Simulation summary

Nb2Os in P-3m1, trigonal by HSE12s -> density of states N(E) averaged over approximately E_F ± 0.2 eV 0.297 states/eV per atom
ZrW2S2Se4 in P-3m1, trigonal by r²SCAN -> density of states N(E) averaged over approximately E_F ± 0.2 eV 0.321 states/eV per atom
TaNbCN in P63mc, hexagonal by r²SCAN+SOC -> density of states N(E) averaged over approximately E_F ± 0.2 eV 0.287 states/eV per atom
CaAg3Ga2 in Cmmm, orthorhombic, biaxially strained by +2% in the (001) plane, cell otherwise fixed by r²SCAN-L -> density of states N(E) averaged over approximately E_F ± 0.2 eV 0.361 states/eV per atom, average in-plane stress (tensile positive) 2.650 GPa
TaIrRhNi in Pmmm, orthorhombic by DFT-LDA -> density of states N(E) averaged over approximately E_F ± 0.2 eV 0.787 states/eV per atom, ⟨v_F⟩ 2.954 10⁵ m/s
MoPt2-type VNi2, -0.8% isotropic strain within the (010) plane by r²SCAN -> density of states N(E) averaged over approximately E_F ± 0.2 eV 0.804 states/eV per atom, ⟨v_F⟩ 3.727 10⁵ m/s, E_strain 0.951 meV/atom, average in-plane stress (tensile positive) -1.706 GPa
LaAl in I4/mmm, tetragonal by r²SCAN+rVV10 -> density of states N(E) averaged over approximately E_F ± 0.2 eV 0.859 states/eV per atom
MgScRh in P-62m, hexagonal by vdW-DF3-opt1 -> density of states N(E) averaged over approximately E_F ± 0.2 eV 0.629 states/eV per atom
MgPt2Zn3 in P6/mmm by r²SCAN -> density of states N(E) averaged over approximately E_F ± 0.2 eV 0.300 states/eV per atom
HfTaCN in Pmma, orthorhombic, cell parameters taken from HfZrCN by r²SCAN -> density of states N(E) averaged over approximately E_F ± 0.2 eV 0.269 states/eV per atom
WCu4Al3 in I4/mmm, tetragonal by PBEsol+SOC -> density of states N(E) averaged over approximately E_F ± 0.2 eV 0.319 states/eV per atom
L12 TiCo3 in Pm-3m, cubic, -2.4% isotropic strain within the (111) plane by r²SCAN+rVV10 (remark: doubtful) -> density of states N(E) averaged over approximately E_F ± 0.2 eV 0.818 states/eV per atom, ⟨v_F⟩ 2.871 10⁵ m/s, DOS spin polarization near E_F -91.34 %, max. atomic spin moment m_s 1.231 μB